First-principles data

Calculations on the band of the rock of CH3 bonded to Si (mixed with the antisymmetric Si-C stretch of CH3 bonded to Si; the 2nd highest in wavenumber of 3 such; 2 modes per cell) at the reacting site before the step O-SiMe3* + AlMe3 → O-AlMe2* + SiMe4 (earlier: SiMe3(NMe2) binds at O-H and loses NMe2 as HNMe2) on α-cristobalite SiO2(101) with 4.9 single silanols per nm² (1.6 nm² cell) with r²SCAN+rVV10 (remark: such values missed their lab check in r2SCAN+rVV10) yield a harmonic vibrational frequency (intensity-weighted average) of 763 cm-1 and a harmonic freq. (deuterated, H → D) of 622 cm-1.
With rev-vdW-DF2, we obtain for the band of the O-H stretch of OH bonded to Ga and In (one mode per cell) at the reacting site before the step O-H* + Si2Cl6 → O-Si(SiCl3)Cl2* + HCl (SiCl3 = trichlorosilyl) on a-InGaZnO₄ (6.9 OH/nm²) (supercell cross-section 1.2 nm²) (remark: such values missed their lab check in r2SCAN+rVV10; one small patch, and a learned potential made the glass) a harmonic vibrational frequency of 3644 cm-1.